Calculated properties

trigonal Sc2GeSb2Se7 (P-3m1, no. 164), -0.75% equibiaxial strain in (0001) by LDA (remark: doubtful) → mean electron effective mass 0.28 electron masses
SnSiO4 (P2), -1% biaxial strain in the (001) plane by PBEsol → volume 14.6 Å³ per atom
cubic AgPt7 (Fm-3m, no. 225) by GFN1-xTB (tight binding) (remark: without LO-TO splitting) → highest zone-center phonon frequency 181 cm⁻¹
cubic Sc2Co21B6 (Fm-3m, no. 225) by PBE → largest spin moment on one atom 1.640 μB
antiperovskite Ca3PbO, pressure: 1 GPa by RPBE+D3 (remark: doubtful) → shear modulus (Hill average) 38.25 GPa, Young's modulus (Hill average) 90.93 GPa, elastic constant C11 87.13 GPa, elastic constant C12 29.44 GPa, elastic constant C44 46.20 GPa, Poisson's ratio (Hill average) 0.189
rhombohedral ordered Sn0.2Ge0.4Si0.4 (R3m, no. 160) by r²SCAN → theoretical smallest direct gap 0.156 eV
hexagonal Zr2TiC (P6_3/mmc, no. 194), -0.8% equibiaxial strain in (0001) by PBEsol → strain normal to the (0001) plane 0.579 %
wurtzite CdTe (P6_3mc, no. 186) by Stillinger-Weber (force field) → bulk modulus 43 GPa [measured: CdTe (zincblende, F-43m): bulk modulus = 42.4 GPa]
hexagonal In2GaAlO6 (P-6m2, no. 187), +2% (11-20) biaxial strain, out-of-plane dimension fixed by PBEsol (remark: without LO-TO splitting) → highest zone-center phonon frequency 663 cm⁻¹
In2GaP3 (Imm2) by PBEsol → transverse speed of sound in a polycrystal 2.854 km/s, elastic Debye temperature 330.3 K
MnFe6Co (P4/mmm), P4/mmm order with 100% unlike pairs by r2SCAN+rVV10 → net magnetic moment 2.59 μB per atom
monoclinic CuGaSSe (Cc, no. 9), pressure: 2 GPa by PBEsol → mean electron effective mass 0.09 electron masses